First-principles data

According to MACE-MPA-0 (machine-learned potential), a neutral H interstitial in MnB2 (P6/mmm) (24-atom cell, B-rich) has a formation energy of 1.4 eV.
At the MACE-MPA-0 (machine-learned potential) level, Nb_Ta (q = 0) in TaNbC₂ (P6̄m2) (32-atom cell, from the pure elements) shows a formation energy of 0.1 eV.
According to PBE, a neutral N interstitial in willemite-II Si3N4 (I-43d) (28-atom cell, N-rich) (remark: doubtful: it includes the strain energy of another functional's geometry) has a formation energy of 5.0 eV.
At the rVV10 level, a neutral Cu interstitial in SnGeO2 (P4/nmm) (32-atom cell, from the pure elements) shows a formation energy of 2.5 eV.
According to SevenNet-l3i5 (machine-learned potential), V_O (q = 0) (site 3 of 5) in MgZn₄O₅ (Cm) (30-atom cell, from the pure elements) has a formation energy of 4.0 eV.
At the PET-OMat-S (machine-learned potential) level, a neutral Al-on-As antisite (next to 3 In and 3 Sc) in ScInAlAs3 (P3m1) (24-atom cell, from the pure elements) shows a formation energy of 1.9 eV.
At the optB88-vdW level, a neutral S vacancy (site 2 of 4) in WMo3S8 (Pmm2) (24-atom cell, from the pure elements) (remark: doubtful: it includes the strain energy of another functional's geometry) shows a formation energy of 3.1 eV.
At the PBE level, Cuᵢ (q = 0) in grattarolaite (Fe₃PO₇) (R3m) (33-atom cell, from the pure elements) (remark: not the ground state; doubtful) shows a formation energy of 0.8 eV.
According to PET-MAD-S 1.6 (machine-learned potential), V_Ti (q = 0) in Hf₂TiN₃ (P3̄m1) (48-atom cell, from the pure elements) has a formation energy of 3.0 eV.
At the PBE level, Sn_Si (q = 0) (site 5 of 8) in Si₈Ge₇Sn (Cm) (48-atom cell, from the pure elements) shows a formation energy of 0.3 eV.
At the SevenNet-0 (machine-learned potential) level, V_O (q = 0) in Ba₂OS (R3̄m) (28-atom cell, from the pure elements) shows a formation energy of 4.8 eV.
At the PET-OMat-S (machine-learned potential) level, Hᵢ (q = 0) in AlB2-type HfB₂ (24-atom cell, Hf-rich) shows a formation energy of 1.4 eV.
At the PBE level, Te_In (q = 0) in chalcopyrite AgInTe₂ (32-atom cell, from the pure elements) (remark: doubtful) shows a formation energy of 2.2 eV.
According to LDA, Geᵢ (q = 0) in SnGeS₄ (P3m1) (24-atom cell, from the pure elements) (remark: doubtful: it includes the strain energy of another functional's geometry) has a formation energy of -0.2 eV.
At the PBE level, a neutral Al vacancy in ScInAlN3 (P3m1) (24-atom cell, from the pure elements) shows a formation energy of 7.0 eV.
At the PBE level, Geᵢ (q = 0) in Sn₂GeSiO₈ (C2) (24-atom cell, from the pure elements) shows a formation energy of 0.7 eV.
According to r²SCAN+rVV10, V_Zr (q = 0) in Ruddlesden–Popper Ba₃Zr₂O₇ (24-atom cell, from the pure elements) (remark: doubtful: it includes the strain energy of another functional's geometry) has a formation energy of 17.1 eV.
At the PBEsol level, V_Cd (q = 0) in MgCdZnO₃ (P3m1) (24-atom cell, from the pure elements) shows a formation energy of 3.6 eV.
At the PET-OMat-S (machine-learned potential) level, V_Cs (q = 0) in Cs₂SbCl₆ (I4₁/amd) (36-atom cell, from the pure elements) shows a formation energy of 3.8 eV.
At the PBEsol level, Teᵢ (q = 0) in SnGe₂SeTe₂ (P3m1) (24-atom cell, from the pure elements) shows a formation energy of 2.6 eV.
According to r2SCAN, a neutral Se-on-Ga antisite (next to 1 Al, 2 S and 1 Se) in a sheet of AlGa5Se3S3 (36-atom cell, from the pure elements) (remark: doubtful: it includes the strain energy of another functional's geometry) has a formation energy of 2.1 eV.
At the LAK level, V_Y (q = 0) in rock-salt YAs (32-atom cell, Y-rich) (remark: doubtful: it includes the strain energy of another functional's geometry) shows a formation energy of 6.4 eV.
At the MACE-MPA-0 (machine-learned potential) level, Hᵢ (q = 0) in TiNbSiGe (Cm) (32-atom cell, from the pure elements) shows a formation energy of 0.8 eV.
At the PBE level, V_As (q = 0) (site 3 of 3) in In₂Al₃As₅ (C2) (40-atom cell, from the pure elements) shows a formation energy of 3.5 eV.